Within GGA-PBEsol, Mg3AlN3 in P6_3/mmc is found to have an elastic constant C44 of 3.59 GPa and a polycrystalline Poisson's ratio ν (Hill average) of 0.423.